PET-OMAD-S (machine-learned potential) gives ZnTe (space group P63/mmc) a relative energy E_rel vs. the P63mc (form 1) polymorph of 259.5 meV atom⁻¹.
SevenNet-l3i5 (machine-learned potential) predicts that 4H-ZnSe (space group P63mc) (started as P63mc (form 2)) has a relative energy E_rel vs. the P63mc (form 1) polymorph of 2.80 meV atom⁻¹.